Calculated properties

O vacancy with added S near the amorphous La2O3/amorphous SiO2 interface (depth in a-La2O3 = 0.5 Å, relative to interface 1) was studied in HISS (remark: one site in one model; a metastable level in HSE06; the same calculation in HSE06 missed its lab check), where its (+1/0) charge transition level above the a-La2O3 VBM equals 1.32 eV.